Computed values

With PBEsol, we obtain for a foreign Mn atom on the (0001) crystal face of Ru in P63/mmc ((01-19) vicinal slab, no reconstruction, alternating A/B steps, avg. terrace width 10.5 Å, step type: B (close-packed, triangular microfacet), coverage: 1 Mn per 8.1 Å of step, configuration: step-attached adatom) a vertical distance above the unrelaxed step edge of -0.21 Å, a lateral position relative to the bulk-terminated step edge (lower-terrace side positive) of 2.25 Å and a shortest manganese-ruthenium distance of 2.44 Å.
Calculations on Ge–N bond cleavage in GeF3-NHGe(OH)3 (a cluster model of the oxidized germanium nitride surface) by F⁻ in aqueous solution (with 3 extra explicit water molecules and 1 M etchant, via an associative route) with PBE0-D3(BJ)/SMD//B3LYP-D4 (remark: this method missed its lab check) yield an effective activation Gibbs energy at 25 °C (maximum rise above the lowest preceding minimum, reactants included) of 47.1 kJ/mol and a log10 k (Eyring, per bond, k in s⁻¹, 25 °C, 1 M etchant) of 4.5.
With PBEsol ΔSCF on r2SCAN+rVV10 geometries, we obtain for a Si atom (bonded to 4 Cl) of intact adsorbed SiCl4 on amorphous HfO2 with a surface fluorine density of 6.7 nm⁻² (at a coverage of 0.84/nm²) (remark: not checked against measurements; one small patch, and a learned potential made the glass; the surface is metastable, as it has a lower form; at best metastable, as a reacted form is lower) a silicon 2p3/2 core-electron binding energy shift (ΔCEBE) from Si bonded to 4 Cl in gaseous SiCl4 of -0.23 eV.
Calculations on Al(i) migration in Ni2Si in Pnma (short axis b, intermediate axis a, long axis c) with r²SCAN yield an aluminum Bader net charge in the minimum-energy state of 2.10 e, a local magnetic moment on Al in the most stable configuration of 0 Bohr magnetons, a ΔV_rel (ground state) of 19.9 Å3, a shortest Al-Ni distance in the lowest-energy state of 2.34 Å and a shortest Al-Si distance in the lowest-energy state of 2.61 Å.
Calculations on the H interstitial near the Al2O3/4H-SiC(0001) interface (3.8 Å into the amorphous Al2O3 from interface 2, the C face, (000-1), of 4H-SiC against Al2O3, bonded to 2 O at charge +1, bonded to 1 O at charge -1) with HSE06 (remark: one site in one model; includes a wider rearrangement of the stack; involves a charge that breaks a bond of the interface's own; the H stays a proton, with its electrons on the stack's own atoms; this method missed its lab check; includes rebonding) yield a ΔQ (+1/-1) of 21.8 amu^½ Å.
With PBEsol, we obtain for Sn on Ag's site next to a vacancy of Ag in Ag in Fm-3m (in the lowest form on its migration path) (remark: a rival form or path lies close; this method missed its lab check) a lowest eigenvalue of the elastic dipole tensor (positive for lattice expansion) of -0.5 eV, an intermediate principal elastic dipole component (sign convention: positive = expansive) of -0.3 eV and a maximum eigenvalue of the elastic dipole tensor P_ij (positive = expansive) of 0.0 eV.
With PBEsol ΔSCF on r2SCAN geometries, we obtain for Ir on a lattice site (Ir(C)) in cubic diamond (C) (charge +1, atom: C with 4 C at 1.51 to 1.56 Å and 1 Ir at 2.59 Å, 2.6 Å from the defect) (remark: such values missed their lab check; one k-point can split like atoms by about 0.3 eV) an E_B(C 1s) − E_B(C 1s, perfect crystal) of 0.83 eV.
With DD-PBE0 on HSE06 geometries, we obtain for the F-La pair (F(O)–La(Zr)) in ZrSiO4 in I41/amd (charge -1, spin 1/2, about Cs symmetry, nucleus: Zr with 7 O at 2.14 to 2.35 Å and 1 F at 2.38 Å, with the most spin) (remark: hardly checked against measurements for such a metal; this charge is never the stable one; much of the isotropic part may be the PAW potential's error; the isotropic part is numerically unsure by about 3 MHz; the orbital term is left out, and may be large; the isotropic part lacks core polarization) an isotropic ⁹¹Zr HFCC of 191 MHz.
Calculations on Al(N(CH3)2)3* → Al(N(CH3)2)2* + N(CH3)2* on the Al/Ru-terminated RuAl(110) surface with RPBE//rev-vdW-DF2 (remark: this method puts whole depositions too far uphill) yield a ΔE of reaction with adsorbates at infinite separation of 0.27 eV.
With r2SCAN+rVV10//rev-vdW-DF2, we obtain for the dissociation of adsorbed MoO2Br2 into adsorbed MoO2Br and Br on the I-covered, Si-terminated Mo3Si(110) surface (5.9 I nm⁻²) (1.35 nm² surface supercell) (remark: the same calculation in rev-vdW-DF2 missed its lab check on clean surfaces' barriers; the layer rearranges into a higher form than its reference, and a lower one may exist; the barrier may be far too high, as the path may not begin at the reactant's lowest pose; only an estimate, as no saddle converged) a forward activation barrier from the adsorbed reactant of 0.48 eV.
With r2SCAN+rVV10 on rescaled r2SCAN geometries, we obtain for the bound Br–vacancy pair, with the vacancy on the C site, in WC in P-6m2 (Br with 6 W and 8 C neighbors) (remark: not checked against measurements; the small cell strains the interstitial, raising its energy) an interstitial Br–vacancy binding energy without zero-point correction (positive = attractive) of 7.68 eV and a zero-point-corrected vacancy binding energy E_bind of interstitial Br (ZPE from r2SCAN, positive when binding is favorable) of 7.68 eV.
Calculations on an ordered monolayer of the phosphonic acid C11H25O4P (R-PO(OH)2 → RPO3H* + H*, R = 11-hydroxyundecyl, H* on a surface anion) on clean (10-10) facet of GaN with rev-vdW-DF2 (remark: this kind of calculation missed its lab check; at one density or more, protons moved, so the layer isn't quite the equation's product) yield a surface density that minimises the energy per adsorbed molecule (2.43, 3.04 and 4.06 compared) of 3.04 molecules/nm².